DFT results

NpO$_5$S (space group C2/c) by r2SCAN -> electron density of states mass 5.1 m_e, effective density of conduction states at 300 K 2.9e+20 per cm³, distance to the next conduction band of its spin 0.20 eV, distance to the conduction bottom of the other spin 0.77 eV, hole mass 4.4 m_e, hole density of states mass 4.7 m_e